DFT results

We ran r2SCAN meta-GGA on V<sub>Ga</sub> (q = 0) (12-fold site) in ZrFeGa<sub>5</sub> in P4/mmm (28-atom cell) and found that its average outward movement of the atoms coordinating the defect site is -0.030 angstrom and its largest host-atom relaxation distance is 0.081 angstrom. When Sr2LaFeO6 in Fm-3m is calculated with B1WC (remark: not the ground state), the theoretical E<sub>g</sub> is 1.99 eV. We ran OFR2 on TaWMo<sub>3</sub>N<sub>5</sub> in P3m1 and found that its mean density of states in a window of roughly ±0.4 eV centred on E<sub>F</sub> is 0.508 states/eV per atom. When Lu<sub>Sc</sub> (site 1 of 2) in bixbyite scandia (1 in 16) is calculated with HSE06 hybrid DFT, the substitution energy E<sub>sub</sub> is 0.36 eV. When the (001) surface plane of Ta<sub>3</sub>WMo<sub>8</sub> in Immm (9.5 Å film) is calculated with SCAN+rVV10 (remark: doubtful: it includes the strain energy of another functional's geometry), the surface energy is 3.91 J m⁻². We ran MACE-MPA-0 (machine-learned potential) on FePt<sub>2</sub> in I4/mmm and found that its atomic volume is 14.6 A^3/atom. We ran HSE06 hybrid DFT on Ru<sub>4</sub>Pt<sub>2</sub>CoNiAl<sub>8</sub> in I4/mmm (remark: doubtful: it includes the strain energy of another functional's geometry) and found that its formation energy is -1.00 eV per atom. When the (110) surface plane of aluminium vanadate (AlVO<sub>4</sub>) in Cmcm (9.1 Å film) is calculated with HSE03, the theoretical direct gap E<sub>g</sub>,dir is 2.593 eV. We ran PBEsol+DMFT on WCr<sub>3</sub>Al<sub>2</sub>C<sub>2</sub> in P3m1 and found that its largest long-lived d-shell local moment in the paramagnetic state is 0.496 μB, its largest instantaneous d-electron local moment is 1.989 μB and its quasiparticle mass renormalization is 1.346. When V<sub>Pt</sub> (q = 0) in TiPtPd in Pnma (24-atom cell) is calculated with SCAN+rVV10, the mean density of states in a window of roughly ±0.4 eV centred on E<sub>F</sub> is 0.625 states/eV per atom. We ran r2SCAN+D3(BJ) on Te<sub>i</sub> (q = 0) in 2H-niobium ditelluride (24-atom cell) and found that its mean density of states in a window of roughly ±0.4 eV centred on E<sub>F</sub> is 0.426 states/eV per atom. When the (001) surface of Pt3Si in Pnma (13.8 Å film) is calculated with WC, the theoretical E<sub>g</sub> is 0.00 eV. When Pb<sub>Sn</sub> (q = 0) in PbSn<sub>2</sub>Te<sub>3</sub> in Immm (30-atom cell, from the pure elements) is calculated with DFT (PBEsol) (remark: doubtful), the formation enthalpy is -0.18 eV. When CsRbInBiI<sub>6</sub> in R3 is calculated with HSE06 hybrid DFT, the atomic volume is 50.2 A^3/atom. When the (100) surface plane of Pt<sub>2</sub>AgZn<sub>2</sub> in P4/mbm (11.0 Å film) is calculated with r2SCAN+SOC, the workfunction is 4.70 eV. When Vac<sub>Pd</sub> (q = 0) (site 2 of 5) in VPd<sub>14</sub>Ga in P4/mmm (32-atom cell, from the pure elements) is calculated with r2SCAN+D3(BJ)-ATM, the formation enthalpy is 1.21 eV. When the (100) surface plane of BaScSn in P4/nmm (9.9 Å film) is calculated with r2SCAN+rVV10, the mean density of states in a window of roughly ±0.2 eV centred on E<sub>F</sub> is 1.275 states/eV per atom. We ran PBEsol+D3 on the (101) surface of SrGaAlSe4 in P4/nbm (t_film = 9.6 Å) and found that its IP is 5.57 eV. We ran DFT (PBEsol) on a film, in (001) orientation, of scandium monogermanide (ScGe) (about 10 Å thick, with Lu for the outermost Sc) and found that its workfunction is 2.80 eV. When Al<sub>Cu</sub> (q = 0) (site 2 of 8) in RuCu<sub>8</sub>Al<sub>3</sub> in P3m1 (36-atom cell, from the pure elements) is calculated with HSE06 hybrid DFT (remark: doubtful: it includes the strain energy of another functional's geometry), the formation enthalpy is -0.52 eV. We ran AM05 on scandium tantalate (ScTaO<sub>4</sub>) in Cmmm (remark: doubtful) and found that its m<sub>e</sub>* is 0.82 m₀. We ran DFT-LDA on the (010) surface of Ti2Mo2CN in Imm2 (6.3 Å film) (remark: doubtful: it includes the strain energy of another functional's geometry) and found that its surface energy is 2.42 J m⁻². When Sr<sub>4</sub>Ca<sub>3</sub> in I4/mmm is calculated with HSE06 hybrid DFT, the theoretical E<sub>g</sub> is 0.00 eV. When Zr<sub>3</sub>Nb<sub>2</sub>MoN<sub>6</sub> in P-6m2 is calculated with HSEsol, the mean density of states in a window of roughly ±0.4 eV centred on E<sub>F</sub> is 0.320 states/eV per atom, the G<sub>VRH</sub> is 180.7 GPa, the Hill Young's modulus E<sub>H</sub> is 456.8 GPa, the single-crystal elastic constant C11 is 576.3 GPa, the single-crystal elastic constant C12 is 210.5 GPa and the single-crystal elastic constant C13 is 175.3 GPa. When the (010) surface plane of Pb<sub>2</sub>CdSe<sub>2</sub>Te in Immm (6.1 Å film) is calculated with r2SCAN+rVV10+SOC, the conduction band minimum below the vacuum level is 3.84 eV. When the (11-20) surface plane of SrPdF<sub>6</sub> in R-3m (7.3 Å film) is calculated with r2SCAN+rVV10, the surface energy is 0.36 J m⁻². We ran r2SCAN meta-GGA on the (110) surface plane of Hf<sub>5</sub>Ru<sub>4</sub>In in P4/mmm (9.0 Å film) and found that its mean density of states in a window of roughly ±0.2 eV centred on E<sub>F</sub> is 0.611 states/eV per atom. We ran HSE06 hybrid DFT on Ir substituting for V in Mg3V2O8 in Cmce (1 in 4) and found that its cell parameter a is 6.096 angstrom, its unit cell dimension b is 11.43 angstrom, its cell length c is 8.342 angstrom, its average of the 4 shortest interatomic distances from the doping site is 1.850 angstrom and its change in cell volume per atom is 1.640 %. When the (11-20) surface plane of AgAl<sub>7</sub> in R-3m (7.2 Å film) is calculated with SOGGA, the workfunction is 4.04 eV. We ran HSE06 hybrid DFT on the (010) surface plane of Ga<sub>2</sub>AlBAs<sub>4</sub> in Cm (9.6 Å film) and found that its theoretical direct gap E<sub>g</sub>,dir is 1.528 eV. When a vanadium-on-manganese substitution in Mn<sub>2</sub>Ga<sub>5</sub> in P4/mbm (1 in 12) is calculated with MACE-MPA-0 (machine-learned potential), the substitution energy E<sub>sub</sub> is -0.09 eV. When Sn<sub>Ti</sub> in TiBr<sub>2</sub>I in Cmcm (1 in 8) is calculated with r2SCAN+rVV10 (remark: doubtful: it includes the strain energy of another functional's geometry), the substitution energy E<sub>sub</sub> is 2.21 eV.